{"formula": "c-BN", "case": "Cu at the B position, charge 0, spin 1, about C2v symmetry, nucleus: N with 4 B at 1.55 to 1.57 Å, 3.98 Å from the atom with the most spin, mean of 2 alike", "xc": "HSE06 hybrid DFT", "¹⁴N A-tensor eigenvalue of smallest magnitude [MHz]": 1.64, "¹⁴N principal hyperfine coupling constant (middle by magnitude) [MHz]": 1.65, "principal ¹⁴N hyperfine coupling constant of largest magnitude [MHz]": 4.19, "core contribution to A_iso(¹⁴N) [MHz]": -0.73}
{"formula": "wurtzite AlN", "sg": "No. 186", "case": "Tc at the Al position, charge +2, spin 1, about C3v symmetry, nucleus: N with 1 Tc at 1.94 Å and 3 Al at 1.96 Å, 1.94 Å from the atom with the most spin", "xc": "HSE06 hybrid DFT", "¹⁴N A-tensor eigenvalue of smallest magnitude [MHz]": 0.92, "¹⁴N principal hyperfine coupling constant (middle by magnitude) [MHz]": 0.92, "principal ¹⁴N hyperfine coupling constant of largest magnitude [MHz]": -4.69, "core contribution to A_iso(¹⁴N) [MHz]": -2.29}
{"formula": "wurtzite GaN", "sg": "P63mc", "case": "Mn on Ga's site next to a vacancy of N, charge +3, spin 2, about Cs symmetry, nucleus: N with 1 Mn at 1.88 Å and 3 Ga at 1.93 to 1.99 Å, 1.88 Å from the atom with the most spin, mean of 2 alike", "xc": "HSE06 hybrid DFT", "¹⁴N A-tensor eigenvalue of smallest magnitude [MHz]": 0.85, "¹⁴N principal hyperfine coupling constant (middle by magnitude) [MHz]": 2.06, "principal ¹⁴N hyperfine coupling constant of largest magnitude [MHz]": -2.39, "core contribution to A_iso(¹⁴N) [MHz]": 0.24}